- P vacancy near the interface between Al₂O₃ and In-terminated InP(001), distance into InP from interface 1 of 2.0 Å, interface 1 being the upper (001) face of InP with cation termination, against Al₂O₃, neighbours 4 In: HSE06 (remark: one site in one model; includes a wider rearrangement of the stack; not converged with the cell's size; a charge may be bound only by the small cell; this method missed its lab check) thermodynamic charge-state transition energy (0/-1) from the valence band top of InP 1.26 eV, E_CBM(InP) − ε(0/-1) 0.06 eV, ε(0/-1) − E_VBM, a-Al₂O₃ 2.99 eV, conduction band minimum of amorphous Al₂O₃ minus the (0/-1) charge transition level 2.44 eV
- HF₂⁻ attack cleaving the Si–O bond of Si(CH₃)₂–O in the cyclic cluster Si(CH₃)₂O(SiH₂O)₃ modelling a low-k organosilicate, in aqueous solution, plus 3 explicit H2O, etchant conc. 1 M, proceeding associatively: ωB97M-V/SMD//B3LYP-D4 (remark: this method missed its lab check; in ωB97M-V/SMD it lies below a neighboring minimum, so is no barrier from that side) relative Gibbs energy of TS2 (Si-O cleavage and H transfer, 25 °C, separated reactants = 0) 65.5 kJ/mol
- single Nb-for-Al substitution in the surface plane of RhAl(110) with mixed Al/Rh termination: rev-vdW-DF2 height of the niobium atom over the uppermost atoms of the pristine surface 0.02 Å, off-center displacement of Nb 0.02 Å, nearest-neighbor Nb–Rh distance 2.61 Å, nearest-neighbor Nb–Al distance 3.02 Å, AIM atomic charge q_Nb 1.16 e, maximum displacement of the host atoms 0.10 Å
- Ru(0001), with a quarter layer of O in hcp hollows (2×2), C atom (bonded to 2 H, C and Zn; C-C 1.52 Å, C-Zn 1.95 Å) of intact adsorbed ZnEt2, coverage 0.57 per nm²: r2SCAN+rVV10 (remark: at best metastable, as a reacted form is lower) smallest bond length d(C–H) 1.09 Å, longest C-H bond distance 1.10 Å, height relative to the topmost heavy atom of the surface before adsorption 2.5 Å
- wurtzite aluminum nitride (No. 186), substitutional Ti impurity at the Al site, q = 0, S = 1/2, approximate Cs symmetry: r2SCAN on HSE06 geometries spin population summed over all Al atoms 0.06 electrons, spin population summed over all N atoms 0.09 electrons, spin population summed over all Ti atoms 0.85 electrons
- iridium (No. 225), cleavage fracture on a (111) plane decorated with As_Ir substitutional defects, arsenic sheet concentration 3.91/nm², equivalent to 1 in every 4 primitive planar cells, neutral supercell, split at an interlayer distance of 2.22 Å: r2SCAN cohesive stress at a rigid separation of 0.25 Å 29.2 GPa, cohesive stress at a rigid separation of 0.45 Å 33.5 GPa, cohesive stress at a rigid separation of 0.65 Å 30.7 GPa, cohesive stress at a rigid separation of 0.9 Å 24.4 GPa, cohesive stress at a rigid separation of 1.4 Å 12.7 GPa, cohesive stress at a rigid separation of 2.2 Å 3.82 GPa
- amorphous In-Ga-Zn-O (In:Ga:Zn = 2:3:1), Zn atom (bonded to 4 O; 1.75 Å from the defect) at an O vacancy with one H 4.2 Å away (charge -1; as H on metal; the missing O was bonded to 2 In and 2 Ga; the metals nearest to the vacant site are In at 1.6 Å, Zn at 1.8 Å, Ga at 1.9 Å, Ga at 3.1 Å and Ga at 3.6 Å): r2SCAN (remark: not checked against measurements; a learned potential made the glass; it may ionize in a larger cell; metals trap two of the electrons, and in HSE06 such forms are almost never as stable as charge +1; without the cell's charged background, about 0.2 eV higher per unit of positive charge; with the core hole its sign may differ) Zn 1s XPS binding energy shift (initial-state approximation) referenced to the mean of all Zn sites in the defect-free film 0.26 eV, initial-state chemical shift of the Zn 1s XPS binding energy from the same atom's defect-free value 0.40 eV
- fluorinated wurtzite ZnO (10-10) surface with an F coverage of 11.9 nm⁻², ligand transfer F* + CH3COCl → Cl* + CH3COF, which hands Cl to a top Zn atom (originally bonded to 4 F and 1 O), 1.34 nm² supercell: RPBE//r2SCAN+rVV10 (remark: not checked against measurements; the surface is metastable, as it has a lower form) E(most strongly bound state found) − E(separated reactants) -0.26 eV, ΔE_reaction, most strongly bound state found to noninteracting products -0.27 eV
- amorphous Si3N4 with 4.3 NH2 and 4.3 NH per nm², etch step (*N)3SiF + HCl(g) → (*N)2SiClF + *NH (HCl breaking the Si-N back bond), at the Si that starts bonded to F at 1.61, N at 1.74, N at 1.74 and N at 1.75 Å, whose 1.74 Å bond breaks, 1.16 nm² cell: transition-state theory on RPBE//r2SCAN+rVV10 (remark: r2SCAN+rVV10 missed its lab check on barriers; a higher saddle may lie on the way; its edge-sharing tetrahedra may be unusually reactive; one patch of a glass that a learned potential made; one site of one small amorphous model; the saddle covers only a later part of the step; the surface is metastable, as it has a lower form) log₁₀[r(1 Torr, 250 °C)/s⁻¹] for reaction from the gas phase (r per free site) -16.1, log₁₀[r(1 Torr, 600 °C)/s⁻¹] for reaction from the gas phase (r per free site) -8.7
- a-InGaO (In:Ga = 1:5), O atom (bonded to 1 In and 2 Ga; 3.94 Å from the defect) at an O vacancy holding one H (charge +1; as H on metal; the missing O was bonded to 1 In and 2 Ga; nearest metals Ga at 1.7 Å, In at 2.1 Å, Ga at 2.3 Å, Ga at 3.2 Å and Ga at 3.4 Å): r2SCAN (remark: such values missed their lab check; a learned potential made the glass; the sign means little, as η is near 1) NQCC C_Q for ¹⁷O -4.83 MHz, electric field gradient asymmetry parameter 0.96
- 4H-silicon carbide (No. 186), N-vacancy pair (N_C–V_Si), at the h site of C and the k site of Si, spin moment 1 μB in charge state 0 and 2 μB in charge state -1: HSE06 (remark: may be a broken-symmetry spin state; such values missed their lab check) lattice relaxation energy in charge state 0, starting from the relaxed structure of charge state -1 0.27 eV, Huang–Rhys factor in charge state 0, starting from the geometry of charge state -1 4.0, effective phonon energy ħΩ in charge state 0, along the 0/-1 configuration coordinate 56 meV, lattice relaxation energy in charge state -1, starting from the relaxed structure of charge state 0 0.26 eV, Huang–Rhys factor in charge state -1, starting from the geometry of charge state 0 3.9, effective phonon energy ħΩ in charge state -1, along the 0/-1 configuration coordinate 55 meV
- a-InGaZnO₄ functionalized with OH at 6.9 groups/nm², surface Zn atom (bonded to 4 O; 2.6 Å below the adsorbate-free surface's top heavy atom) beside the adsorbed product of the step O-BCl2* + H2O → O-BCl(OH)* + HCl (earlier: BCl3 binds at O-H and loses Cl as HCl), adsorbed at a surface density of 0.86 × 10¹⁴ per cm²: PBEsol ΔSCF on r2SCAN+rVV10 geometries (remark: its lab check passed, but had no case like this; one small patch, and a learned potential made the glass; the surface is metastable, as it has a lower form; its calibration, in a metal, may not carry over; the product may have lower forms) BE(Zn 2p3/2) relative to E_vac of the surface prior to adsorption (single-line experimental calibration) 1025.96 eV
- Al(CH₃CH(CH₂)CH₃)Br₂* ⟶ AlBr₂* + CH₃CH(CH₂)CH₃* over the Al termination of D023-type ZrAl₃(110): rev-vdW-DF2 (remark: this method missed its lab check) activation barrier relative to the adsorbed reactant 0.42 eV, apparent activation barrier, referenced to the gas-phase reactant -1.77 eV
- amorphous GeSe, reaction Ge-Se + H2O → Ge-OH + H-Se of one molecule with one Ge-Se bond, mean over 2 typical bonds: r2SCAN on r2SCAN+rVV10 geometries (remark: the same calculation in r2SCAN+rVV10 missed its lab check on reaction energies; a learned potential made the glass; many such bonds gave no path) overall reaction energy from the free gas molecule and guest-free glass to the product (negative if downhill) 1.19 eV
- the reaction cyclo[CCH2CH2CHCCHCH2CH]* + O* → cyclo[CCHCH2CHCCHCH2CH]* + OH* on Pt(111): optB88-vdW//rev-vdW-DF2 (remark: not checked against measurements) ΔE_rxn (species adsorbed separately) 0.02 eV
- β-gallium(III) oxide, C-Cl pair (C_O–Cl_O), charge 0, spin 1/2, on the O site with 3 Ga at a mean 1.91 Å and the O site with 4 Ga at a mean 2.01 Å, about Cs symmetry, nucleus: Ga with 4 O at 1.95 to 2.14 Å, 1 C at 1.97 Å and 1 Cl at 2.48 Å, 1.97 Å from the atom with the most spin, mean of 2 alike: PBEsol on HSE06 geometries (remark: this charge is never the stable one) nuclear quadrupole coupling constant (NQCC) of gallium-69 -49.0 MHz, atomic spin population (Voronoi partitioning) 0.004 electrons
- Al(Me-amd) adsorbed on Al-terminated NiAl(100), Me-amd: N,N'-dimethylacetamidinate: rev-vdW-DF2 work function shift on adsorption at 1 adsorbate per 1.0 nm² -0.67 eV, top harmonic vibrational frequency of the adsorbed species 2994 cm⁻¹
- α-cristobalite SiO₂(101) with a single-silanol density of 4.9 nm⁻², reaction O-ZnMe* + NH3 → O-Zn(NH2)* + CH4 (co-reactant's ligand exchange; following O-H* + ZnMe2 → O-ZnMe* + CH4; the grafted Zn is bonded to one O of the surface), cell area 1.63 nm²: HSE06-D3(BJ)//r2SCAN+rVV10 with a CCSD(T) cluster correction (remark: not checked against measurements) adsorption energy E_ads of the reactant (negative = exothermic) -0.96 eV, overall reaction energy ΔE (isolated reactants → isolated products) -0.29 eV, ΔE (separated reactants → adsorbed products, before desorption) -0.41 eV, energy change on desorption of the product molecule (adsorbed → gas) 0.11 eV
- breaking of the Si–N bond in the SiCN model compound Si(CH₃)₃-NHSiH₃ by the HO₂⁻ ion (its O–O bond remaining unbroken) under aqueous conditions, 3 more waters included explicitly, 1 mol dm⁻³ etchant, proceeds directly with no adduct: r2SCAN-D4/SMD//B3LYP-D4 (remark: this method missed its lab check) ΔG(separated reactants → reactant complex) at 25 °C 20.6 kJ/mol, Gibbs energy of activation Δ‡G at 25 °C referenced to the separated reactants (Si–O bond making, Si–N bond breaking, hydrogen transfer) 74.1 kJ/mol, Gibbs free energy change from the separated reactants to the product complex at 25 °C -12.6 kJ/mol
- non-polar orthorhombic (Pbcn) HfO2 with Ba on 3.12% of the cation sites and Nb on 6.25% of the cation sites, stress-free, one quasi-random Hf29Nb2BaO64 cell: r2SCAN+rVV10 (remark: not checked against measurements) energy above the polar orthorhombic phase (Pca2_1) 44.1 meV per formula unit
- reaction SiH(SiH₃)₂-SiH₃ + H2O (Si-Si cleavage, aqueous, Si cluster model), neat H₂O, associative path, 6 added explicit H₂O: r2SCAN-D4/SMD//B3LYP-D4 (remark: this method missed its lab check) ΔG(separated reactants → reactant complex) at 25 °C 22.4 kJ/mol, relative Gibbs energy of the intermediate adduct (25 °C, separated reactants taken as zero) 97.7 kJ/mol, free energy of the second transition state (Si–Si bond breaking with hydrogen transfer) with respect to the isolated reactants at 25 °C 133.5 kJ/mol, Gibbs free energy change from the separated reactants to the product complex at 25 °C -22.0 kJ/mol
- amorphous In-Zn oxide (In:Zn = 1:2), O atom (bonded to 2 In and 1 Zn; 2.84 Å from the defect) at an O vacancy holding one H (charge -1; as H on metal; the missing O was bonded to 3 In and 2 Zn; nearest metals In at 1.8 Å, Zn at 2.1 Å, In at 2.3 Å, In at 2.8 Å and Zn at 2.9 Å): r2SCAN (remark: such values missed their lab check; a learned potential made the glass; it may ionize in a larger cell; metals trap two of the electrons, and in HSE06 such forms are almost never as stable as charge +1) NQCC C_Q for ¹⁷O 3.33 MHz, electric field gradient asymmetry parameter 0.61
- Ag substituting for Cu at the coincidence interface of Al-terminated θ-CuAl₂(001) with TiN(001), most stable solute position, Γ = 1/0.72 atoms/nm², 1:4 interface supercell, twisted by 0°, TiN lattice strained 0.3% and 0.3%: r2SCAN (remark: an idealized interface, with no sites tried inside the TiN) closest Ag-Al separation at the solute atom 2.52 Å, closest Ag-Cu separation at the solute atom 2.58 Å, closest Ag-Ti separation at the solute atom 3.28 Å, V_Voronoi of the Ag solute 14.3 Å^3
- periclase (magnesium oxide), B-Ga pair (B_Mg–Ga_Mg), charge +2, atom: O with 1 B at 1.41 Å and 4 Mg at 2.18 to 2.24 Å, 1.4 Å from the defect: HSE06 ΔSCF on r2SCAN geometries (remark: such values missed their lab check) ΔEB(O 1s) relative to the perfect crystal 2.67 eV
- SiGe (F-43m) at a substitutional Mn doping level of 3.7×10²⁰ cm⁻³ (Si-site dopant fraction x = 1.56%), chemically ordered alloy, periodic neutral impurities, r2SCAN lattice of the undoped host, spin-orbit coupling neglected: TASK on r2SCAN geometries (remark: not checked against measurements; its carriers are neither clearly free nor bound; the valence band edge is ill-defined) doping-induced shift of the lowest level of the split valence band edge (majority spin) -0.244 eV, share of the majority-spin VBM spectral weight carried by the lowest split level 54 %, shift of the second-lowest majority-spin VBM-derived level upon doping 0.463 eV, majority-spin spectral weight of the second-lowest level of the split valence band edge 44 %
- amorphous In-Ga-Zn oxide (In:Ga:Zn = 1:2:1), H atom (of a hydroxyl; nearest O at 0.969 and 1.94 Å; its O has Ga at 1.88 Å (which has 5 O), Ga at 1.98 Å (5 O)) at interstitial H (charge -1; as a hydroxyl; nearest metals Ga at 2.3 Å, Ga at 2.3 Å, Zn at 2.8 Å, Zn at 3.0 Å and In at 3.0 Å): LAK on r2SCAN geometries (remark: such values missed their lab check, which had only other elements; a learned potential made the glass; metals trap two of the electrons, and in HSE06 such forms are almost never as stable as charge +1; includes a lasting rearrangement of the glass) ²H quadrupole coupling constant C_Q 0.280 MHz, electric field gradient asymmetry parameter 0.08
- cubic gallium phosphide, O-Si pair (O_P–Si_Ga), charge -1, spin 1/2, about C1 symmetry, nucleus: O with 1 Si at 1.60 Å and 1 Ga at 1.94 Å, part of the defect, 2.87 Å from the atom with the most spin: DD-PBE0 on HSE06 geometries (remark: this charge is never the stable one; rough, as it's sensitive to the k-mesh) a_iso(¹⁷O) -8.97 MHz, ¹⁷O dipolar hyperfine coupling T (A∥ = a_iso + 2T) -2.90 MHz
- alpha-bismuth(III) selenide, substitutional B impurity at the Se site, at the 3a Wyckoff position with 6 Bi nearest neighbours, average distance 3.07 Å: DD-RSH-CAM (remark: spin-orbit coupling matters here, and is left out; a charge may not be stable; this method missed its lab check) ε(3+/3-) − Ev 0.73 eV, Ec − ε(3+/3-) 0.01 eV
- trimolybdenum silicide (No. 223), neutral Mo vacancy, rich limits from the elemental reference phases or the onset of spontaneous vacancy formation, neglecting secondary compound phases: RPBE on r2SCAN geometries (remark: not checked against measurements) E_f (Mo-rich) 2.03 eV, E_f (Si-rich) 1.62 eV
- Ga vacancy with added 3 H near the interface of Si3N4 on the polar faces of Al0.25Ga0.75N, Al₀.₂₅Ga₀.₇₅N side of interface 1 with Si₃N₄ (Al₀.₂₅Ga₀.₇₅N(0001), metal polarity), distance 3.2 Å: HSE06 (remark: one site in one model; shallow levels aren't counted) lowest-energy charge state with the Fermi level at the Al₀.₂₅Ga₀.₇₅N valence band edge 1 e, charge state with the lowest formation energy for EF at the CBM of Al₀.₂₅Ga₀.₇₅N 0.00 e
- amorphous ZrO2 between TiN(001) electrodes with 5.2 more O per nm², Ti atom (bonded to 6 N at 1.78 to 2.40 Å; bonded to the added N; in the electrode's outer plane) at N on O's site (2.0 Å into the amorphous ZrO2 from the electrode's outer plane) in a stack: PBEsol ΔSCF on r2SCAN geometries (remark: atoms' shifts narrowly missed their lab check; one small model of the interface) Ti 2p binding energy shift with respect to the same atom without the defect -0.43 eV, initial-state Ti 2p binding energy shift relative to the same atom in the defect-free structure -0.84 eV, Ti 2p ΔBE, final-state part (with defect minus without, same atom) 0.41 eV
- bare monoclinic HfO2(-111), C atom (in C3H5O2; bonded to 2 O and C) of reacted EtCOOH (split into C3H5O2 (on Hf) and H (on O)), coverage 0.76 per nm²: r2SCAN on r2SCAN+rVV10 geometries (remark: other products may be lower) Bader effective charge of carbon in the ground state 1.63 e